Simulation summary

With r2SCAN, we obtain for a (010) surface slab of Nb₃MoRu₂ (around 13 Å thick, {110} surface in the parent cubic setting) a density of states within about 0.2 eV of the Fermi level of 0.711 states/eV per atom. Calculations on Ba2Sr3Pd (Immm) with r²SCAN+rVV10 yield a volume of 49.8 Å³ per atom. Calculations on the (100) surface of Mg4Zr5 (I4/mmm) (4.7 Å film) with HSE12s yield a work function of 3.39 eV. With HSE06, we obtain for Cl_O (site 2 of 4) in SrCaRu₂O₆ (Amm2, No. 38) (1 in every 18 substituted) a density of states within about 0.4 eV of the Fermi level of 0.250 states/eV per atom. Calculations on neutral V_Se (site 1 of 2) in Cr₄BiSe₈ (R3̄m, No. 166) (26-atom cell, chemical potentials of the pure elements) with PBEsol yield a formation energy of 1.39 eV. With PBEsol, we obtain for the (11-20) surface of CoPdNi5 (R3m) (3.8 Å film) a mean distance to the nearest neighbour of 2.339 Å, a distance between the film's outermost nuclei of 2.814 Å and a shortest distance between two atoms of 2.200 Å. Calculations on the (101) surface of Sr6Sb3O2 (I4/mmm) (4.9 Å film) with HISS yield a density of states within about 0.2 eV of the Fermi level of 0.599 states/eV per atom. Calculations on Ag substituting for Pd (9-fold site) in Pd3S (Cmcm) (1 in 24) with r2SCAN yield a lattice constant a of 7.425 Å, a lattice constant b of 5.375 Å, a lattice constant c of 6.349 Å, a mean distance from the doped site to its 2 nearest neighbours of 2.530 Å and a change in volume per atom of 0.372 %.